Simulation summary

r²SCAN+rVV10 run on Si(100)-(2×1):H (one H per dimer atom), reaction Si-H* + TaCl5 → Si-Cl* + TaHCl4 (ligand's swap with surface hydrogen), cell area 1.18 nm² finished: vibrational zero-point contribution to the energy barrier from the adsorbed state = -0.02 eV, ΔZPE (separated reactants → transition state) = -0.01 eV, ZPE contribution to the adsorption energy of the intact reactant = 0.01 eV, zero-point energy correction to the reaction energy (separated reactants to separated products) = 0.00 eV
r²SCAN+rVV10 run on hydroxylated bixbyite In2O3(111) (3.4 bridging OH nm⁻²), reaction OH* + H2O2 → OOH* + H2O (surface group's replacement), 1.78 nm² supercell (remark: the saddle may be that of another motion) finished: ZPE shift of the forward reaction barrier, from the adsorbed state = -0.06 eV, ZPE(TS) − ZPE(separated reactants) = 0.02 eV
r²SCAN+rVV10 run on hydroxylated monoclinic ZrO2(-111), with 4.5 bridging OH per nm², reaction O-H* + Zr(NEt2)4 → O-Zr(NEt2)3* + HNEt2 (first ligand exchange), cell area 1.33 nm² finished: vibrational zero-point contribution to the energy barrier from the adsorbed state = -0.10 eV, ΔZPE (separated reactants → transition state) = -0.11 eV, zero-point energy correction to the reaction energy (separated reactants to separated products) = 0.01 eV
r²SCAN+rVV10 run on α-quartz SiO2(0001) with 9.7 geminal OH groups per nm², etch step (*O)SiF3 + HF(g) + HF(g) → *OH + HF(g) + SiF4(g) (HF breaking the last Si-O back bond, with a second HF as the proton's relay; once the site has reacted with 1 HF), 1.44 nm² supercell (remark: other bonds change too; the saddle covers only a later part of the step) finished: difference in zero-point energy between the transition state and the adsorbed state (TS minus adsorbed) = -0.05 eV, ΔZPE of the transition state relative to the separated reactants = 0.12 eV
r²SCAN+rVV10 run on fluorinated β-Ga2O3(010) with 11.6 F/nm², ligand transfer F* + SiH2Cl2 → Cl* + SiH2FCl, which hands Cl to a top Ga atom (originally bonded to 3 F and 2 O), 1.37 nm² supercell (remark: the surface is metastable, as it has a lower form) finished: difference in zero-point energy between the transition state and the adsorbed state (TS minus adsorbed) = -0.01 eV, ΔZPE of the transition state relative to the separated reactants = 0.04 eV, ZPVE correction to the adsorption energy before reaction = 0.05 eV
r²SCAN+rVV10 run on bare (-111) surface of monoclinic HfO2, ligand transfer O* + TaF5 → O-TaF4* + F*, which hands F to a top Hf atom (originally bonded to 6 O), 1.31 nm² supercell finished: difference in zero-point energy between the transition state and the adsorbed state (TS minus adsorbed) = 0.00 eV, ΔZPE of the transition state relative to the separated reactants = 0.04 eV, ZPVE correction to the adsorption energy before reaction = 0.04 eV, zero-point energy correction to the reaction energy, from separated reactants to product = 0.06 eV
r²SCAN+rVV10 run on clean β2(2×4) reconstruction of GaAs(001), reaction Si2H6(g) → SiH3* + SiH3* (dissociative adsorption; SiH3 goes to the Ga atom and SiH3 to the As atom) at a threefold atom at the trench's edge and the dimer atom that it bears (bare Ga and bare As), 2.55 nm² supercell finished: ZPE shift of the forward reaction barrier, from the adsorbed state = -0.04 eV, ZPE(TS) − ZPE(separated reactants) = -0.03 eV, change in zero-point energy on adsorption, before reaction = 0.02 eV, zero-point energy correction to the reaction energy from the separated reactants to the product = 0.03 eV
r²SCAN+rVV10 run on Br-terminated Ge(100)-(2×1), one Br per dimer atom, etch step F(g) → F (on its neighbour Ge), with none of the surface's bonds parted (the first reaction of F• near the Ge-Ge back bond of (*Ge)2GeBr2; once the site has reacted with 1 Br2), 1.28 nm² supercell (remark: includes the strain of a crowded layer; one ligand starts as a bridge to another atom; the etchant has already bound at the start; the saddle may be that of another motion) finished: ΔZPE from the path's initial state to the transition state = -0.03 eV, ΔZPE of the transition state relative to the separated reactants = 0.02 eV